Computed values

Compound & Symmetry & Theory & Result \\
\hline
Mn$_2$CrTi$_3$P$_6$O$_{24}$ & R3 & HSE06 & calculated least direct gap 1.60 eV \\
LaMg4Si2 & P42/mnm & r2SCAN & wavelength (dip in reflectance) 480 nm; reflectance (dip in reflectance) 50 % \\
SrSiN$_2$ & Cmce & r2SCAN & electron mass (along b) 0.57 m_e; electron mass (along c) 0.72 m_e; electron mass (along a) 0.89 m_e \\
sodium actinium niobium nitride (NaAcNbN$_3$) & C2/c & r2SCAN & mean electron effective mass 0.55 electron masses \\